* adsorbate-free Mo(110), band of the bend of CH bonded to two C and Ru (the 5th highest in wavenumber of 6 such; 2 modes per cell) at the reacting site after the step RuCp2 → Ru(C5H5)* + C5H5*, 1.1 nm² cell: DFT-PBEsol (remark: not checked against measurements; the product may have lower forms) surface-normal component of the infrared intensity per cell 0.0 km/mol